TbAl₄ in Imma, orthorhombic by r2SCAN (remark: 4f moments left out) -> magnetization M 0.00 μB per atom
LiAcS₂ in P2₁/c, monoclinic by r2SCAN+rVV10 -> magnetization M 0.00 μB per atom
InSbSe in Pnma, orthorhombic by r2SCAN -> magnetization M 0.00 μB per atom
Sm₂B₄O₉ in P1̄, triclinic by r2SCAN (remark: 4f moments left out) -> magnetization M 0.00 μB per atom
RbTbSe₂ in R3̄m, rhombohedral by r2SCAN+rVV10 (remark: 4f moments left out) -> magnetization M 0.00 μB per atom
Zn₂GeTe₄ in I4̄, tetragonal by r2SCAN+rVV10 -> magnetization M 0.00 μB per atom
La₃Ag₃Sb₄ in I4̄3d, cubic by r2SCAN -> magnetization M 0.00 μB per atom
AgSbTe2 in R-3m by r2SCAN -> magnetization M 0.00 μB per atom
Ag₄Zn₇BeIn₄Te₁₆ in I4̄, tetragonal by HSEsol -> magnetization M 0.00 μB per atom
Mg₄Mo₂O₉ in C2/c, monoclinic by HSE06 (remark: the magnetic order is undecided) -> magnetization M 0.13 μB per atom
KCu2TaSe4 in Ama2 by r2SCAN+rVV10 -> magnetization M 0.00 μB per atom
tetragonal double perovskite Ba₂YTaO₆ by r2SCAN -> magnetization M 0.00 μB per atom
ZrTi₅C₆ in C2/m, monoclinic by r2SCAN -> magnetization M 0.00 μB per atom
Cu2HgSiTeS3 in Cm by r2SCAN+rVV10 -> magnetization M 0.00 μB per atom
Nd₂Cd₇ in P3̄m1, trigonal by r2SCAN (remark: 4f moments left out) -> magnetization M 0.00 μB per atom
TiBe8Sn7As12P4 in P1 by r2SCANh -> magnetization M 0.00 μB per atom
Ca(SeH)I in P63mc by r2SCAN+rVV10 -> magnetization M 0.00 μB per atom
Co₂Te₃O₈ in C2/c, monoclinic by r2SCAN+rVV10 -> magnetization M 0.00 μB per atom
Ti₂ZnAl in P4/mmm, tetragonal by PBEsol -> magnetization M 0.00 μB per atom
Hf₂AgN in Cmcm, orthorhombic by r2SCAN -> magnetization M 0.00 μB per atom
In36IrTe18Se17 in P3m1 by r2SCAN+rVV10 -> magnetization M 0.00 μB per atom
LiPt₂ in Fd3̄m, cubic by r2SCAN -> magnetization M 0.00 μB per atom
BaCuO₂ in Cmcm, orthorhombic by r2SCAN -> magnetization M 0.00 μB per atom
Ba₁₆ZrSn₇O₃₂ in C2/m, monoclinic by r2SCANh -> magnetization M 0.00 μB per atom
Na₃Pd₄H₉ in R3̄m, rhombohedral by r2SCAN -> magnetization M 0.00 μB per atom
MgZn₂Se₃ in Cc, monoclinic by HSE06 -> magnetization M 0.00 μB per atom
K₂CuCl₅ in I4mm, tetragonal by r2SCAN+rVV10 -> magnetization M 0.00 μB per atom
ZnO in P4₂/mmc, tetragonal by r2SCAN -> magnetization M 0.00 μB per atom [lab value: ZnO (P63mc): saturation moment per atom 0.0045 μB (298 K, defect-induced, 480 nm sputtered oxygen-tuned film; thicker films diamagnetic, SQUID magnetometry)]
SrTiSi2O7 in P21/c by r2SCAN+rVV10 -> magnetization M 0.00 μB per atom
AlCr₂O₆ in P321, trigonal by r2SCAN -> magnetization M 0.33 μB per atom
Nb₅In₂ in C2/m, monoclinic by r2SCAN+rVV10 -> magnetization M 0.00 μB per atom
Th₅PSe₄ in C2/m, monoclinic by r2SCAN -> magnetization M 0.00 μB per atom